tetragonal BiIn2Te4(100) surface (P4/nnc), outermost layer Te, subsurface Te and BiIn2, from the bulk band edges by r2SCAN+rVV10 → ionization potential 5.71 eV
kesterite Ag2S4SnZn, Mn dopant on a Sn site by HSE → transition level above valence band (0/-1) 0.53 eV, transition level below conduction band (0/-1) 1.10 eV, transition level above valence band (-1/-2) 1.04 eV, transition level below conduction band (-1/-2) 0.59 eV
triclinic C8H9CoNO6(010) surface (P-1), outermost layer H, subsurface H, O and H, from the bulk band edges by HSE → electron affinity 2.11 eV
orthorhombic MoNbO4(111) surface (Cmmm), outermost layer 2 O, subsurface NbMo, from the bulk band edges by HSE → electron affinity 4.13 eV
cubic PaRbS3 (Pm-3m), Rb monovacancy by HSE (remark: further charges may be stable) → transition level above valence band (+1/-1) 0.11 eV, transition level below conduction band (+1/-1) 2.02 eV
Sc4PdAg3 (P4/mmm), (001) surface, ending in Ag over Sc, Ag, Sc and Ag by r²SCAN → work function 4.06 eV
trigonal Al2Ge2Yb(10-10) surface (P-3m1), outermost layer Yb, subsurface AlGe by r²SCAN → work function 2.93 eV
monoclinic FeNbO4(001) surface (C2/m), outermost layer O, subsurface O and FeO, from the bulk band edges by HSE → ionization potential 7.73 eV
tetragonal As2CaCrNi (I-4m2) by r²SCAN → energy of formation -0.68 eV per atom
monoclinic AgAlGe2O6 (C2/c), N dopant on an O site, 8f site at (0.15, 0.46, 0.47) by DD-RSH-CAM (remark: further charges may be stable) → transition level above valence band (+1/0) 1.09 eV, transition level below conduction band (+1/0) 4.44 eV, transition level above valence band (0/-1) 3.21 eV, transition level below conduction band (0/-1) 2.31 eV
orthorhombic Ba2FeS5Sb(100) surface (Pnma), outermost layer S, subsurface Sb by r2SCAN+rVV10 → filled surface states above valence top 0.21 eV, tensile surface stress averaged over directions 0.2 N/m
tetragonal As2CaNi2 (I4/mmm), neutral Ca monovacancy, Ca-rich by r²SCAN → unrelaxed formation energy 3.29 eV, change of net moment 0.0 μB
monoclinic O2Zr, interstitial Ar diffusion, neutral by r²SCAN (remark: this method missed its lab check) → migration barrier (within the (1 0 0) plane) 2.34 eV
rhombohedral Br6Li2W (R-3) by r2SCAN+U+rVV10 → layer electron affinity 5.51 eV, layer net moment 2 μB per formula unit, layer thickness between outermost nuclei 2.96 Å, layer strain when freed 0.0 %, layer spacing in the crystal 6.13 Å, shortest contact between layers 3.82 Å
cubic F3Mg3N (Pm-3m), F–N antisite pair, charge: 0 by r²SCAN → energy to exchange two nearby atoms 4.32 eV
ordered zinc-blende In0.5Ga0.5As (P-4m2), interstitial Zr diffusion, +2 charge state by r²SCAN → migration barrier (within the (0 0 1) plane) 1.07 eV, upper bound on the migration barrier (in all three dimensions) 1.32 eV
Zr6FeAl2 (P-62m), (10-10) surface, ending in Zr over Al by r²SCAN → work function 3.87 eV
trigonal C2PtRb2(10-10) surface (P-3m1), outermost layer Rb, subsurface PtC2 by r²SCAN (remark: The ionisation energy lies outside the usual range, so it may be wrong) → filled surface states above valence top 0.16 eV, tensile surface stress averaged over directions 0.3 N/m
orthorhombic CoPd(001) surface (Cmcm), outermost layer CoPd, subsurface CoPd by r²SCAN → tensile surface stress averaged over directions 1.1 N/m
skutterudite Ge12LaPt4(100) surface, outermost layer LaGe4, subsurface 4 Ge and, on the other side, outermost layer 4 Ge, subsurface 4 Pt by r²SCAN → mean surface energy 1.02 J/m², mean tensile surface stress averaged over directions -0.5 N/m
zinc-blende SZn (F-43m), Zn monovacancy by HSE → transition level above valence band (0/-2) 0.94 eV, transition level below conduction band (0/-2) 2.44 eV
monoclinic Br4F2In2Np (C2/m) by r2SCAN+rVV10 → nearest neighbours (Np–F) 2.11 Å, nearest neighbours (In–F) 2.63 Å, nearest neighbours (Np–Br) 2.79 Å
tetragonal Au2BiEr5(110) surface (I4/mcm), outermost layer half a layer of Er, subsurface Au by r²SCAN → work function 3.48 eV
monoclinic BiO4Ru(110) surface (C2/c), outermost layer O, subsurface Ru and, on the other side, outermost layer O, subsurface Bi by r²SCAN → mean surface energy 0.92 J/m², mean tensile surface stress averaged over directions -1.9 N/m